Computed values

PBE predicts that La2CBr2 in Ibam has a calculated density of 5.04 g/cm³, an energy above the convex hull of competing phases of 110 meV per atom and a cohesion energy of 5.03 eV/atom.